r2SCAN gives WMoO6 (P4/nmm, No. 129) (under biaxial strain of -0.5% in the (001) plane) a total energy per atom referenced to zero strain of 0.952 meV/atom and a mean in-plane normal stress in the tension-positive convention of -2.031 GPa.
LDA predicts that InAlN2 (P3m1, No. 156) (under biaxial strain of +1% in the (10-10) plane) has a total energy per atom referenced to zero strain of 2.502 meV/atom and a mean in-plane normal stress in the tension-positive convention of 3.120 GPa.